First-principles data

## Pd2AuTe6 (space group P-31m, trigonal)
hybrid DFT (HSE06) results
computed energy gap: 0.00 eV

## La2Cu6P3 (space group P-62m, hexagonal)
hybrid DFT (HSE06) results
computed energy gap: 0.00 eV

## Ba4AsP (101) (space group P4/mmm, tetragonal), 4.4 Å film
DFT (PBEsol) results
computed energy gap: 0.00 eV

## BaHCl2 (space group P2/m, monoclinic)
GW (G0W0@HSE06) results
computed energy gap: 8.33 eV

## Ga8S8Te3Se (space group Pmm2, orthorhombic)
hybrid DFT (HSE06) results
computed energy gap: 2.99 eV

## Rb2SnBr2Cl4 (space group I4/mmm, tetragonal)
GW (G0W0@PBEsol) results
computed energy gap: 4.24 eV

## BaMgO2 (space group Pnma, orthorhombic)
sX-LDA results
computed energy gap: 4.59 eV

## laurionite-type SrHOI (010), 10.5 Å film
hybrid DFT (HSE06) results
computed energy gap: 4.34 eV